Na2AgCoCl6 [P-3m1] / PET-OMat-S (machine-learned potential) (remark: without LO-TO splitting) / ω_max(Γ): 336 cm⁻¹
orthorhombic CaPdS2O [Cmcm, no. 63] / MACE-MPA-0 (machine-learned potential) (remark: without LO-TO splitting) / ω_max(Γ): 499 cm⁻¹
tetragonal SrCoSn2Ge [I4mm, no. 107] / PET-OMat-S (machine-learned potential) (remark: without LO-TO splitting) / ω_max(Γ): 263 cm⁻¹
CoNi4 [I4/m] / DFT (LDA) (remark: without LO-TO splitting) / ω_max(Γ): 287 cm⁻¹
rhombohedral In5Ga2PSb6 [R3m, no. 160] / PET-OMat-S (machine-learned potential) (remark: without LO-TO splitting) / ω_max(Γ): 308 cm⁻¹
CdSnO3 [R32] / DFT-PBEsol (remark: without LO-TO splitting) / ω_max(Γ): 612 cm⁻¹
trigonal In2Sn7 [P-31m, no. 162] / MACE-MPA-0 (machine-learned potential) (remark: without LO-TO splitting) / ω_max(Γ): 88 cm⁻¹
cubic BaPdZn3 [Pm-3m, no. 221] / MACE-MPA-0 (machine-learned potential) (remark: without LO-TO splitting) / ω_max(Γ): 237 cm⁻¹
monoclinic Cs2MgI4 [P21/m, no. 11] / DFT-PBEsol (remark: without LO-TO splitting) / ω_max(Γ): 278 cm⁻¹
Gd3Se2F4 [I4/mmm] / SevenNet-0 (machine-learned potential) (remark: without LO-TO splitting) / ω_max(Γ): 306 cm⁻¹
Sc4As3P [Pm-3m] / DFT-r2SCAN (remark: without LO-TO splitting) / ω_max(Γ): 264 cm⁻¹
tetragonal Ba3CaTi4O10 [I4/mmm, no. 139] / DFT-r2SCAN (remark: without LO-TO splitting) / ω_max(Γ): 671 cm⁻¹
CrPtF6 [P-31c] / DFT-PBEsol (remark: without LO-TO splitting) / ω_max(Γ): 500 cm⁻¹
hexagonal SrCuSn [P63/mmc, no. 194] / DFT-r2SCAN (remark: without LO-TO splitting) / ω_max(Γ): 203 cm⁻¹
orthorhombic CaRhSe3 [Cmcm, no. 63] / SevenNet-l3i5 (machine-learned potential) (remark: without LO-TO splitting) / ω_max(Γ): 214 cm⁻¹
hexagonal CsNbS2 [P-6m2, no. 187] / DFT-PBEsol (remark: without LO-TO splitting) / ω_max(Γ): 400 cm⁻¹
HfAlNbN3 [P3m1] / PET-OMat-S (machine-learned potential) (remark: without LO-TO splitting) / ω_max(Γ): 652 cm⁻¹
trigonal ErCu2As2 [P-3m1, no. 164] / MACE-MPA-0 (machine-learned potential) (remark: without LO-TO splitting) / ω_max(Γ): 192 cm⁻¹
tetragonal LaAgAsF [P4/nmm, no. 129] / PET-MAD-S 1.6 (machine-learned potential) (remark: without LO-TO splitting) / ω_max(Γ): 256 cm⁻¹
trigonal Cd2Zn4S5Se [P3m1, no. 156] / Stillinger-Weber (force field) (remark: without LO-TO splitting) / ω_max(Γ): 455 cm⁻¹
MgPb3Sn2S6 [P3m1] / DFT-PBEsol (remark: without LO-TO splitting) / ω_max(Γ): 274 cm⁻¹
UAgAl [P63/mmc] / SevenNet-l3i5 (machine-learned potential) (remark: without LO-TO splitting) / ω_max(Γ): 255 cm⁻¹
parawollastonite-type CdSiO3, +1% uniaxial strain along [010] / DFT-PBEsol (remark: without LO-TO splitting) / ω_max(Γ): 1088 cm⁻¹
orthorhombic Rh5Cu2 [Immm, no. 71] / PET-OMat-S (machine-learned potential) (remark: without LO-TO splitting) / ω_max(Γ): 230 cm⁻¹
orthorhombic SiBi3O7 [C2221, no. 20] / MACE-MPA-0 (machine-learned potential) (remark: without LO-TO splitting) / ω_max(Γ): 646 cm⁻¹
tetragonal UAsSe [I4/mmm, no. 139] / DFT-PBEsol (remark: without LO-TO splitting) / ω_max(Γ): 202 cm⁻¹
rock-salt YAs, on the lattice of NpAs / MACE-MPA-0 (machine-learned potential) (remark: without LO-TO splitting) / ω_max(Γ): 172 cm⁻¹
rhombohedral HgZn5S4Te2 [R3, no. 146] / PET-OMat-S (machine-learned potential) (remark: without LO-TO splitting) / ω_max(Γ): 294 cm⁻¹
tetragonal Mg2ScCd [I4/mmm, no. 139] / PET-OMat-S (machine-learned potential) (remark: without LO-TO splitting) / ω_max(Γ): 239 cm⁻¹
W2Ru5Cu [Amm2] / DFT-PBEsol (remark: without LO-TO splitting) / ω_max(Γ): 260 cm⁻¹
Ga4Al3Sb4As3 [R3m] / PET-OMAD-S (machine-learned potential) (remark: without LO-TO splitting) / ω_max(Γ): 351 cm⁻¹
hexagonal Al2TeSe [P63mc, no. 186] / rev-vdW-DF2 (remark: without LO-TO splitting) / ω_max(Γ): 436 cm⁻¹